Relaxed structures from a DFT study of Bi at the Σ13 (431)[-111] symmetric tilt grain boundary in fcc Cu

They can include metastable forms and reference structures, such as a clean host or a free molecule. Learned potentials proposed many of the starting structures, and made any amorphous part.

A periodic cell (BiCu203), relaxed in r2SCAN with the first 30 atoms held:
204
Lattice="8.2576 5.2632 0 -2.0644 10.5264 0 0 0 24.3957" pbc="T T T"
Cu -0.011 1.46 0
Cu 4.099 2.841 0
Cu 1.796 4.2 0
Cu 4.048 5.269 0
Cu 2.053 6.723 0
Cu -0.03 8.105 0
Cu 6.164 8.105 0
Cu 3.86 9.463 0
Cu -0.081 10.531 0
Cu 6.112 10.532 0
Cu 4.118 11.986 0
Cu 5.925 14.727 0
Cu 0.014 5.767 1.167
Cu 6.208 5.767 1.167
Cu 2.079 11.029 1.167
Cu 2.089 2.034 1.319
Cu 4.154 7.297 1.319
Cu 6.218 12.56 1.319
Cu -0.046 3.351 1.593
Cu 2.018 8.614 1.593
Cu 4.084 13.877 1.593
Cu -0.046 3.351 22.803
Cu 2.018 8.614 22.803
Cu 4.084 13.877 22.803
Cu 2.089 2.034 23.076
Cu 4.154 7.297 23.076
Cu 6.218 12.56 23.076
Cu 0.014 5.767 23.229
Cu 6.208 5.767 23.229
Cu 2.079 11.029 23.229
Cu 4.132 4.702 2.203
Cu 0.002 9.961 2.206
Cu 6.198 9.97 2.208
Cu 0.052 0.897 2.38
Cu 2.117 6.163 2.381
Cu 4.181 11.429 2.388
Cu 0.014 7.6 2.744
Cu 6.207 7.606 2.74
Cu 2.08 12.865 2.743
Cu 2.034 3.761 3.052
Cu 4.101 9.025 3.062
Cu 6.162 14.283 3.061
Cu 0.022 5.151 3.505
Cu 6.212 5.151 3.502
Cu 2.085 10.412 3.506
Cu 2.088 1.335 3.783
Cu 4.152 6.604 3.786
Cu 6.217 11.865 3.795
Cu 0.005 2.731 4.112
Cu 2.071 7.994 4.12
Cu 4.135 13.258 4.124
Cu 4.123 4.138 4.542
Cu -0.007 9.394 4.55
Cu 6.19 9.404 4.555
Cu 0.018 0.306 4.838
Cu 2.086 5.57 4.84
Cu 4.149 10.835 4.856
Cu 0.018 6.984 5.197
Cu 6.21 6.991 5.188
Cu 2.083 12.248 5.193
Cu 2.064 3.136 5.529
Cu 4.13 8.403 5.551
Cu 6.192 13.661 5.554
Cu 0.01 4.545 5.915
Cu 6.201 4.546 5.911
Cu 2.073 9.802 5.917
Cu 4.143 5.984 6.232
Cu 0.011 11.24 6.228
Cu 6.206 11.249 6.253
Cu 0.015 2.13 6.582
Cu 2.084 7.381 6.596
Cu 4.15 12.653 6.611
Cu 4.135 3.541 6.94
Cu 0.001 8.795 6.96
Cu 6.197 8.807 6.964
Cu 2.07 4.947 7.297
Cu 4.134 10.219 7.323
Cu 6.195 15.482 7.295
Cu 0.025 6.382 7.615
Cu 6.215 6.393 7.602
Cu 2.088 11.642 7.606
Cu 2.072 2.531 7.989
Cu 4.144 7.797 8.025
Cu 6.208 13.062 8.047
Cu -0.003 3.93 8.367
Cu 2.067 9.169 8.356
Cu 4.142 14.464 8.357
Cu 4.141 5.374 8.642
Cu -0.01 10.627 8.642
Cu 6.197 10.64 8.675
Cu 0.014 1.516 9.046
Cu 2.12 6.743 9.067
Cu 4.175 12.024 9.103
Cu 4.137 2.937 9.35
Cu 0.017 8.182 9.412
Cu 6.187 8.192 9.408
Cu 2.034 4.354 9.769
Cu 4.089 9.626 9.805
Cu 6.202 14.917 9.779
Cu 2.053 11.026 9.947
Cu 0.039 5.815 9.977
Cu 6.221 5.826 9.975
Cu 2.009 1.903 10.437
Cu 4.198 7.183 10.534
Cu 6.296 12.442 10.575
Cu -0.048 3.24 10.849
Cu 2.059 8.422 10.819
Cu 4.222 13.82 10.786
Cu 4.12 4.835 10.999
Cu 0.024 10.014 11.022
Cu 6.198 10.006 11.017
Cu 0.304 1.073 12.172
Cu 1.964 3.83 12.199
Cu 0.036 5.286 12.206
Cu 6.295 5.254 12.204
Cu 2.346 6.315 12.156
Cu 0.064 7.7 12.18
Cu 6.251 7.655 12.187
Cu 4.204 8.98 12.193
Cu 2.247 10.304 12.209
Cu 4.565 11.531 12.169
Bi 2.087 12.853 12.199
Cu 6.246 14.338 12.197
Cu 4.1 4.834 13.396
Cu 0.016 10.002 13.373
Cu 6.183 10.002 13.377
Cu -0.059 3.228 13.541
Cu 2.046 8.397 13.562
Cu 4.218 13.814 13.609
Cu 4.186 7.179 13.846
Cu 6.288 12.434 13.803
Cu 1.991 1.893 13.949
Cu 0.02 5.807 14.431
Cu 6.204 5.822 14.428
Cu 2.033 11.027 14.458
Cu 2.017 4.346 14.627
Cu 4.069 9.62 14.582
Cu 6.189 14.913 14.614
Cu 4.124 2.935 15.045
Cu 0.006 8.174 14.982
Cu 6.173 8.189 14.985
Cu 0.001 1.511 15.35
Cu 2.108 6.736 15.328
Cu 4.163 12.019 15.292
Cu 6.18 10.635 15.72
Cu 4.126 5.371 15.753
Cu -0.025 10.623 15.752
Cu -0.017 3.923 16.031
Cu 2.052 9.164 16.035
Cu 4.131 14.458 16.038
Cu 6.198 13.057 16.344
Cu 2.061 2.525 16.403
Cu 4.131 7.794 16.366
Cu 0.013 6.377 16.784
Cu 6.203 6.388 16.795
Cu 2.077 11.639 16.791
Cu 2.059 4.941 17.098
Cu 4.12 10.213 17.071
Cu 6.182 15.476 17.1
Cu -0.01 8.792 17.435
Cu 6.184 8.803 17.432
Cu 4.126 3.538 17.455
Cu 0.007 2.125 17.813
Cu 2.075 7.379 17.797
Cu 4.142 12.649 17.784
Cu 6.197 11.244 18.141
Cu 4.134 5.982 18.163
Cu 0.002 11.236 18.167
Cu 0 4.539 18.482
Cu 6.193 4.541 18.485
Cu 2.064 9.798 18.478
Cu 4.121 8.4 18.844
Cu 6.184 13.656 18.842
Cu 2.057 3.133 18.866
Cu 0.011 6.981 19.199
Cu 6.204 6.987 19.207
Cu 2.079 12.244 19.202
Cu 4.144 10.832 19.539
Cu 0.013 0.302 19.557
Cu 2.079 5.568 19.554
Cu -0.012 9.392 19.847
Cu 6.184 9.401 19.842
Cu 4.119 4.136 19.854
Cu 0.002 2.728 20.284
Cu 2.066 7.991 20.275
Cu 4.131 13.254 20.273
Cu 2.085 1.333 20.613
Cu 4.149 6.601 20.608
Cu 6.213 11.86 20.601
Cu 0.017 5.148 20.892
Cu 6.21 5.148 20.893
Cu 2.083 10.409 20.89
Cu 2.03 3.761 21.345
Cu 4.096 9.022 21.332
Cu 6.159 14.282 21.334
Cu 0.011 7.598 21.651
Cu 6.205 7.602 21.654
Cu 2.078 12.863 21.652
Cu 0.051 0.895 22.016
Cu 2.116 6.164 22.014
Cu 4.18 11.423 22.011
Cu 4.131 4.701 22.192
Cu 0 9.959 22.191
Cu 6.195 9.964 22.189

A periodic cell (BiCu203), relaxed in r2SCAN with the first 30 atoms held:
204
Lattice="8.2576 5.2632 0 -2.0644 10.5264 0 0 0 24.3957" pbc="T T T"
Cu -0.011 1.46 0
Cu 4.099 2.841 0
Cu 1.796 4.2 0
Cu 4.048 5.269 0
Cu 2.053 6.723 0
Cu -0.03 8.105 0
Cu 6.164 8.105 0
Cu 3.86 9.463 0
Cu -0.081 10.531 0
Cu 6.112 10.532 0
Cu 4.118 11.986 0
Cu 5.925 14.727 0
Cu 0.014 5.767 1.167
Cu 6.208 5.767 1.167
Cu 2.079 11.029 1.167
Cu 2.089 2.034 1.319
Cu 4.154 7.297 1.319
Cu 6.218 12.56 1.319
Cu -0.046 3.351 1.593
Cu 2.018 8.614 1.593
Cu 4.084 13.877 1.593
Cu -0.046 3.351 22.803
Cu 2.018 8.614 22.803
Cu 4.084 13.877 22.803
Cu 2.089 2.034 23.076
Cu 4.154 7.297 23.076
Cu 6.218 12.56 23.076
Cu 0.014 5.767 23.229
Cu 6.208 5.767 23.229
Cu 2.079 11.029 23.229
Cu 4.128 4.685 2.197
Cu -0.004 9.945 2.197
Cu 6.198 9.954 2.207
Cu 0.052 0.886 2.376
Cu 2.119 6.145 2.378
Cu 4.183 11.408 2.373
Cu 0.016 7.585 2.743
Cu 6.209 7.592 2.743
Cu 2.079 12.851 2.732
Cu 2.034 3.745 3.061
Cu 4.1 9.002 3.059
Cu 6.164 14.272 3.059
Cu 0.023 5.133 3.505
Cu 6.213 5.134 3.494
Cu 2.081 10.384 3.49
Cu 4.154 6.572 3.782
Cu 0.02 11.84 3.775
Cu 6.219 11.846 3.794
Cu 0.006 2.709 4.116
Cu 2.073 7.958 4.115
Cu 4.137 13.237 4.096
Cu 4.124 4.109 4.535
Cu -0.007 9.368 4.54
Cu 6.191 9.376 4.555
Cu 0.02 0.28 4.839
Cu 4.15 10.798 4.825
Cu 2.089 5.54 4.852
Cu 0.023 6.958 5.196
Cu 6.215 6.957 5.19
Cu 2.076 12.215 5.161
Cu 2.061 3.102 5.537
Cu 4.134 8.347 5.536
Cu 6.202 13.639 5.548
Cu 0.01 4.508 5.914
Cu 6.207 4.52 5.893
Cu 2.071 9.753 5.887
Cu 4.151 5.937 6.241
Cu 0.005 11.199 6.219
Cu 6.21 11.213 6.251
Cu 4.151 12.624 6.531
Cu 0.018 2.081 6.592
Cu 2.098 7.34 6.608
Cu 4.127 3.498 6.926
Cu 0.012 8.765 6.957
Cu 6.201 8.754 6.964
Cu 2.07 4.908 7.317
Cu 4.138 10.129 7.253
Cu 6.2 15.448 7.316
Cu 2.069 11.587 7.543
Cu 0.041 6.347 7.6
Cu 6.231 6.35 7.612
Cu 2.052 2.462 8.002
Cu 4.159 7.726 8.037
Cu 6.234 13.016 8.04
Cu -0.01 3.853 8.347
Cu 2.08 9.123 8.343
Cu 4.134 14.423 8.305
Cu 4.133 5.325 8.667
Cu -0.008 10.593 8.655
Cu 6.206 10.591 8.671
Cu 4.154 11.906 8.87
Cu 0.055 1.47 9.14
Cu 2.149 6.718 9.13
Cu 4.059 2.876 9.313
Cu 0.063 8.143 9.404
Cu 6.193 8.149 9.437
Cu 2.019 4.265 9.755
Cu 4.092 9.547 9.753
Cu 6.194 14.852 9.779
Cu 0.066 5.718 9.909
Cu 2.057 11.001 9.89
Cu 6.198 5.792 9.955
Cu 2.151 1.884 10.644
Cu 4.198 7.144 10.657
Cu 6.536 12.381 10.715
Cu -0.029 3.238 10.874
Cu 2.067 8.472 10.885
Cu 4.023 4.739 11.035
Cu -0.004 9.981 11.018
Cu 6.149 9.991 11.022
Bi 4.078 13.363 11.026
Cu 2.087 10.558 12.146
Cu 0.266 1.126 12.225
Cu 1.998 3.845 12.21
Cu 0 5.342 12.16
Cu 6.234 5.31 12.2
Cu 6.223 7.722 12.219
Cu 4.129 9.107 12.195
Cu 2.31 6.357 12.337
Cu 6.28 14.424 12.273
Cu 0.099 7.756 12.351
Cu 1.914 12.953 12.557
Cu 4.181 11.471 12.999
Cu 4.091 4.822 13.392
Cu 0.003 10.118 13.386
Cu 6.188 10.054 13.382
Cu -0.052 3.3 13.54
Cu 2.089 8.584 13.563
Cu 4.128 13.901 13.743
Cu 4.205 7.223 13.815
Cu 2.02 1.97 13.924
Cu 6.275 12.503 13.877
Cu 0.035 5.869 14.399
Cu 6.212 5.864 14.435
Cu 2.069 11.125 14.425
Cu 2.021 4.402 14.62
Cu 4.109 9.631 14.666
Cu 6.189 14.963 14.662
Cu 4.102 2.978 15.048
Cu 6.192 8.226 14.991
Cu 0.024 8.252 14.978
Cu 0.019 1.566 15.339
Cu 2.124 6.813 15.272
Cu 4.157 12.08 15.409
Cu 4.131 5.413 15.745
Cu 6.196 10.686 15.732
Cu -0.001 10.689 15.758
Cu -0.011 3.979 16.022
Cu 2.063 9.233 16.044
Cu 6.195 3.992 16.105
Cu 2.057 2.577 16.407
Cu 4.138 7.82 16.375
Cu 6.211 13.113 16.383
Cu 0.027 6.432 16.764
Cu 6.213 6.43 16.801
Cu 2.075 11.679 16.81
Cu 2.066 4.997 17.082
Cu 4.128 10.243 17.116
Cu 6.199 15.534 17.118
Cu 0.001 8.839 17.437
Cu 6.191 8.842 17.432
Cu 4.123 3.573 17.465
Cu 0.01 2.171 17.813
Cu 2.081 7.419 17.785
Cu 4.144 12.687 17.834
Cu 6.206 11.282 18.149
Cu 4.14 6.01 18.163
Cu 0.008 11.28 18.177
Cu 0.008 4.583 18.471
Cu 6.2 4.582 18.51
Cu 2.067 9.83 18.492
Cu 2.059 3.172 18.866
Cu 4.126 8.421 18.856
Cu 6.193 13.698 18.86
Cu 0.019 7.015 19.194
Cu 6.209 7.019 19.21
Cu 2.08 12.273 19.22
Cu 2.084 5.597 19.548
Cu 0.019 0.339 19.566
Cu 4.15 10.854 19.561
Cu -0.008 9.422 19.85
Cu 6.19 9.427 19.841
Cu 4.122 4.159 19.86
Cu 0.004 2.759 20.282
Cu 2.069 8.011 20.277
Cu 4.135 13.279 20.293
Cu 2.087 1.36 20.615
Cu 4.152 6.619 20.609
Cu 6.218 11.885 20.602
Cu 0.024 5.172 20.886
Cu 6.215 5.172 20.9
Cu 2.085 10.427 20.895
Cu 4.099 9.036 21.344
Cu 6.163 14.304 21.349
Cu 2.032 3.779 21.35
Cu 0.012 7.613 21.655
Cu 6.206 7.617 21.658
Cu 2.077 12.877 21.664
Cu 0.052 0.914 22.016
Cu 2.116 6.176 22.012
Cu 4.182 11.434 22.016
Cu 4.134 4.715 22.193
Cu 0.006 9.978 22.189
Cu 6.203 9.981 22.184

A periodic cell (BiCu203), relaxed in r2SCAN with the first 30 atoms held:
204
Lattice="8.2576 5.2632 0 -2.0644 10.5264 0 0 0 24.3957" pbc="T T T"
Cu -0.011 1.46 0
Cu 4.099 2.841 0
Cu 1.796 4.2 0
Cu 4.048 5.269 0
Cu 2.053 6.723 0
Cu -0.03 8.105 0
Cu 6.164 8.105 0
Cu 3.86 9.463 0
Cu -0.081 10.531 0
Cu 6.112 10.532 0
Cu 4.118 11.986 0
Cu 5.925 14.727 0
Cu 0.014 5.767 1.167
Cu 6.208 5.767 1.167
Cu 2.079 11.029 1.167
Cu 2.089 2.034 1.319
Cu 4.154 7.297 1.319
Cu 6.218 12.56 1.319
Cu -0.046 3.351 1.593
Cu 2.018 8.614 1.593
Cu 4.084 13.877 1.593
Cu -0.046 3.351 22.803
Cu 2.018 8.614 22.803
Cu 4.084 13.877 22.803
Cu 2.089 2.034 23.076
Cu 4.154 7.297 23.076
Cu 6.218 12.56 23.076
Cu 0.014 5.767 23.229
Cu 6.208 5.767 23.229
Cu 2.079 11.029 23.229
Cu 4.131 4.704 2.2
Cu 0.005 9.952 2.201
Cu 6.194 9.958 2.209
Cu 0.054 0.889 2.372
Cu 2.117 6.166 2.385
Cu 4.182 11.416 2.385
Cu 6.207 7.596 2.743
Cu 2.082 12.864 2.736
Cu 0.016 7.591 2.751
Cu 2.032 3.764 3.04
Cu 4.098 9.015 3.074
Cu 6.165 14.277 3.05
Cu 0.019 5.136 3.507
Cu 6.214 5.143 3.494
Cu 2.089 10.408 3.512
Cu 2.092 1.335 3.764
Cu 4.152 6.596 3.791
Cu 6.219 11.849 3.795
Cu 0.003 2.716 4.108
Cu 2.074 7.988 4.135
Cu 4.141 13.246 4.106
Cu 4.121 4.131 4.532
Cu 0.006 9.382 4.544
Cu 6.188 9.382 4.562
Cu 0.018 0.289 4.829
Cu 2.085 5.565 4.844
Cu 4.157 10.819 4.859
Cu 0.027 6.958 5.201
Cu 6.205 6.968 5.191
Cu 2.098 12.247 5.191
Cu 2.059 3.144 5.504
Cu 6.207 13.645 5.532
Cu 4.131 8.379 5.57
Cu 0.004 4.52 5.923
Cu 6.178 4.522 5.888
Cu 2.093 9.795 5.937
Cu 4.127 5.96 6.24
Cu 0.024 11.258 6.163
Cu 6.221 11.22 6.258
Cu -0.005 2.106 6.579
Cu 2.091 7.369 6.627
Cu 4.189 12.65 6.58
Cu 4.122 3.533 6.943
Cu 0.014 8.736 6.934
Cu 6.188 8.771 6.985
Cu 2.043 4.97 7.311
Cu 4.158 10.188 7.328
Cu 6.103 15.438 7.27
Cu 0.026 6.358 7.636
Cu 6.166 6.354 7.599
Cu 2.212 11.683 7.627
Cu 2.049 2.641 7.944
Cu 6.228 13.043 8.037
Cu 4.14 7.736 8.067
Cu -0.036 3.896 8.378
Cu 2.14 9.108 8.424
Cu 4.07 14.418 8.364
Cu 4.056 5.327 8.675
Cu 6.203 10.614 8.69
Bi 0.017 10.691 8.82
Cu -0.121 1.539 9.089
Cu 4.266 12.046 9.071
Cu 2.093 6.711 9.179
Cu 4.063 2.923 9.44
Cu -0.015 8.038 9.514
Cu 6.161 8.169 9.468
Cu 1.969 4.249 9.827
Cu 4.128 9.579 9.794
Cu 6.092 5.79 9.945
Cu 5.979 14.785 9.878
Cu -0.012 5.713 9.986
Cu 2.35 11.189 10.134
Cu 4.143 7.164 10.655
Cu 6.237 12.38 10.684
Cu 2.025 8.476 10.939
Cu 4.016 13.655 10.908
Cu -0.025 3.13 10.954
Cu 4.041 4.747 11.043
Cu 2.156 1.789 11.087
Cu 6.165 9.975 11.061
Cu -0.132 9.817 11.216
Cu 6.214 5.214 12.148
Cu 0.038 5.243 12.205
Cu 4.087 9.098 12.214
Cu 2.055 3.881 12.261
Cu 2.3 6.354 12.334
Cu 6.182 7.668 12.26
Cu 1.995 10.546 12.264
Cu 4.335 11.578 12.333
Cu 2.108 12.99 12.346
Cu 6.114 14.258 12.278
Cu 0.003 7.641 12.36
Cu 0.144 0.994 12.551
Cu 4.109 4.806 13.394
Cu 6.159 10.029 13.389
Cu -0.056 10.04 13.493
Cu -0.034 3.263 13.571
Cu 2.025 8.536 13.58
Cu 4.09 13.788 13.599
Cu 2.119 1.944 13.827
Cu 4.168 7.217 13.835
Cu 6.21 12.424 13.886
Cu 0.007 5.826 14.422
Cu 6.219 5.847 14.373
Cu 2.069 11.115 14.473
Cu 2.024 4.382 14.646
Cu 4.077 9.653 14.621
Cu 6.131 14.883 14.662
Cu 4.113 2.96 15
Cu -0.019 8.182 15.018
Cu 6.182 8.202 14.985
Cu 0.046 1.51 15.294
Cu 2.101 6.783 15.295
Cu 4.156 12.051 15.329
Cu 4.131 5.407 15.735
Cu 6.18 10.642 15.746
Cu -0.008 10.657 15.791
Cu -0.016 3.934 16.034
Cu 6.171 3.954 16.044
Cu 2.045 9.206 16.04
Cu 2.064 2.546 16.373
Cu 4.128 7.817 16.363
Cu 6.186 13.064 16.394
Cu 0.014 6.387 16.787
Cu 6.213 6.399 16.764
Cu 2.077 11.675 16.812
Cu 2.061 4.971 17.091
Cu 4.117 10.234 17.095
Cu 6.184 15.492 17.106
Cu 4.118 3.56 17.441
Cu 6.183 8.808 17.436
Cu -0.011 8.806 17.451
Cu 0.011 2.132 17.79
Cu 2.075 7.399 17.787
Cu 4.137 12.669 17.807
Cu 4.139 5.999 18.152
Cu 0.005 11.259 18.18
Cu 6.197 11.251 18.162
Cu 0 4.548 18.48
Cu 6.193 4.56 18.483
Cu 2.062 9.816 18.485
Cu 4.12 8.411 18.848
Cu 2.056 3.148 18.852
Cu 6.183 13.671 18.862
Cu 0.013 6.99 19.201
Cu 6.208 6.994 19.194
Cu 2.078 12.264 19.214
Cu 2.081 5.58 19.548
Cu 0.015 0.315 19.557
Cu 4.142 10.842 19.554
Cu 4.119 4.149 19.848
Cu 6.182 9.404 19.846
Cu -0.012 9.403 19.853
Cu 0.002 2.737 20.274
Cu 2.066 7.999 20.272
Cu 4.13 13.267 20.281
Cu 2.085 1.347 20.615
Cu 4.15 6.609 20.603
Cu 6.213 11.869 20.609
Cu 0.018 5.154 20.891
Cu 6.211 5.158 20.892
Cu 2.081 10.419 20.893
Cu 2.031 3.767 21.34
Cu 4.094 9.027 21.339
Cu 6.158 14.292 21.346
Cu 0.012 7.604 21.654
Cu 6.205 7.604 21.651
Cu 2.077 12.872 21.659
Cu 0.051 0.904 22.014
Cu 2.116 6.168 22.012
Cu 4.18 11.428 22.015
Cu 4.132 4.709 22.189
Cu 0.002 9.968 22.191
Cu 6.196 9.966 22.19

A slab (BiCu203), relaxed in r2SCAN with the first 30 atoms held:
204
Lattice="8.2576 5.2632 0 -2.0644 10.5264 0 0 0 36.46" pbc="T T F"
Cu -0.029 3.389 15.951
Cu 2.035 8.652 15.951
Cu 4.101 13.914 15.951
Cu 2.105 2.071 16.213
Cu 4.17 7.334 16.213
Cu 6.234 12.597 16.213
Cu 0.033 5.803 16.358
Cu 6.226 5.803 16.358
Cu 2.098 11.066 16.358
Cu -0.005 1.479 17.526
Cu 4.051 5.285 17.508
Cu 2.059 6.742 17.526
Cu -0.078 10.548 17.508
Cu 6.115 10.548 17.508
Cu 4.125 12.004 17.526
Cu 4.105 2.859 17.551
Cu 1.799 4.215 17.596
Cu -0.025 8.122 17.551
Cu 6.169 8.122 17.551
Cu 3.864 9.479 17.596
Cu 5.928 14.742 17.596
Cu 0.005 5.762 18.693
Cu 6.199 5.762 18.693
Cu 2.071 11.025 18.693
Cu 2.086 2.026 18.859
Cu 4.151 7.29 18.859
Cu 6.215 12.553 18.859
Cu -0.052 3.346 19.14
Cu 2.012 8.609 19.14
Cu 4.077 13.871 19.14
Cu 4.17 4.81 6.502
Cu 0.041 10.073 6.501
Cu 6.235 10.074 6.501
Cu 0.015 3.4 6.798
Cu 2.079 8.663 6.797
Cu 4.144 13.927 6.798
Cu 2.069 1.973 7.097
Cu 4.133 7.237 7.097
Cu 6.199 12.501 7.097
Cu 0.016 5.821 7.393
Cu 6.209 5.821 7.395
Cu 2.08 11.084 7.394
Cu 2.07 4.392 7.725
Cu 4.135 9.655 7.725
Cu 6.199 14.919 7.726
Cu 4.126 2.947 8.061
Cu -0.003 8.211 8.062
Cu 6.19 8.211 8.062
Cu -0.001 1.537 8.406
Cu 2.064 6.8 8.405
Cu 4.128 12.063 8.405
Cu 4.125 5.415 8.818
Cu -0.004 10.679 8.818
Cu 6.189 10.679 8.818
Cu 0.012 3.988 9.159
Cu 6.206 3.988 9.158
Cu 2.077 9.251 9.159
Cu 2.073 2.582 9.515
Cu 4.137 7.845 9.515
Cu 6.202 13.109 9.515
Cu 0.023 6.425 9.844
Cu 6.216 6.425 9.845
Cu 2.088 11.688 9.845
Cu 2.081 5.009 10.208
Cu 4.145 10.272 10.209
Cu 6.21 15.535 10.209
Cu 4.14 3.582 10.531
Cu 0.011 8.845 10.531
Cu 6.204 8.845 10.531
Cu 0.019 2.17 10.909
Cu 2.083 7.433 10.909
Cu 4.148 12.696 10.908
Cu 4.154 6.023 11.252
Cu 0.025 11.287 11.252
Cu 6.218 11.287 11.252
Cu 0.021 4.594 11.589
Cu 6.215 4.594 11.589
Cu 2.086 9.857 11.59
Cu 2.073 3.184 11.972
Cu 4.138 8.447 11.972
Cu 6.202 13.711 11.972
Cu 0.03 7.027 12.297
Cu 6.224 7.028 12.299
Cu 2.095 12.291 12.298
Cu 0.039 0.353 12.671
Cu 2.103 5.616 12.67
Cu 4.167 10.88 12.67
Cu 4.14 4.177 12.953
Cu 0.011 9.441 12.953
Cu 6.205 9.441 12.953
Cu 0.018 2.777 13.398
Cu 2.082 8.04 13.398
Cu 4.147 13.304 13.397
Cu 2.107 1.383 13.716
Cu 4.171 6.646 13.715
Cu 6.236 11.909 13.716
Cu 0.046 5.194 14.009
Cu 6.239 5.194 14.009
Cu 2.109 10.458 14.01
Cu 2.052 3.799 14.466
Cu 4.116 9.062 14.466
Cu 6.18 14.326 14.466
Cu 0.03 7.64 14.771
Cu 6.223 7.64 14.773
Cu 2.094 12.904 14.772
Cu 0.075 0.945 15.133
Cu 2.139 6.209 15.133
Cu 4.203 11.472 15.131
Cu 4.161 4.747 15.293
Cu 0.032 10.009 15.294
Cu 6.225 10.01 15.294
Cu 4.115 4.696 19.724
Cu -0.013 9.958 19.724
Cu 6.179 9.959 19.724
Cu 0.039 0.894 19.918
Cu 2.105 6.156 19.912
Cu 4.168 11.419 19.916
Cu 0.003 7.592 20.291
Cu 6.194 7.592 20.296
Cu 2.066 12.856 20.292
Cu 2.021 3.754 20.601
Cu 4.086 9.015 20.603
Cu 6.151 14.28 20.601
Cu 0.004 5.145 21.042
Cu 6.197 5.146 21.044
Cu 2.069 10.41 21.042
Cu 2.071 1.327 21.337
Cu 4.135 6.592 21.338
Cu 6.201 11.855 21.338
Cu -0.011 2.724 21.666
Cu 2.055 7.987 21.668
Cu 4.119 13.25 21.665
Cu 4.111 4.13 22.087
Cu -0.02 9.393 22.088
Cu 6.173 9.396 22.089
Cu 0.002 0.301 22.39
Cu 2.068 5.567 22.384
Cu 4.134 10.826 22.385
Cu -0.002 6.977 22.756
Cu 6.189 6.975 22.761
Cu 2.061 12.239 22.758
Cu 2.046 3.133 23.083
Cu 4.113 8.396 23.094
Cu 6.174 13.66 23.09
Cu -0.012 4.544 23.459
Cu 6.184 4.543 23.464
Cu 2.054 9.805 23.46
Cu 4.122 5.97 23.799
Cu -0.01 11.231 23.8
Cu 6.186 11.237 23.803
Cu -0.012 2.121 24.142
Cu 2.057 7.387 24.143
Cu 4.117 12.647 24.141
Cu 4.114 3.537 24.509
Cu -0.015 8.799 24.513
Cu 6.178 8.797 24.513
Cu 2.05 4.958 24.84
Cu 4.115 10.222 24.849
Cu 6.179 15.484 24.854
Cu -0.009 6.374 25.207
Cu 6.184 6.368 25.22
Cu 2.05 11.633 25.204
Cu 2.046 2.524 25.543
Cu 4.114 7.783 25.556
Cu 6.175 13.057 25.558
Cu -0.015 3.941 25.905
Cu 6.176 3.939 25.918
Cu 2.046 9.206 25.914
Cu 6.175 10.627 26.246
Cu 4.112 5.364 26.256
Cu -0.021 10.628 26.257
Cu -0.012 1.52 26.608
Cu 2.054 6.781 26.605
Cu 4.12 12.051 26.608
Cu 4.107 2.933 26.941
Cu -0.025 8.2 26.952
Cu 6.171 8.195 26.951
Cu 2.053 4.344 27.283
Cu 4.113 9.605 27.285
Cu 6.169 14.875 27.299
Cu -0.037 5.765 27.631
Cu 2.036 11.036 27.638
Cu 6.158 5.76 27.669
Cu 2.033 1.894 28.042
Cu 4.094 7.16 28.047
Cu 6.164 12.415 28.047
Cu -0.037 3.31 28.373
Cu 2.035 8.567 28.388
Cu 4.097 13.834 28.4
Cu 4.086 4.744 28.737
Cu -0.012 10.009 28.726
Cu 6.163 10.014 28.722
Cu 2.039 6.172 29.05
Cu -0.002 0.918 29.062
Cu 4.11 11.44 29.051
Cu -0.017 7.585 29.353
Cu 6.166 7.628 29.379
Cu 2.024 12.844 29.357
Cu 2.026 3.751 29.648
Cu 4.106 9.03 29.654
Cu 6.216 14.26 29.666
Cu -0.001 5.162 29.95
Cu 2.077 10.426 29.958
Bi 6.129 5.149 30.509
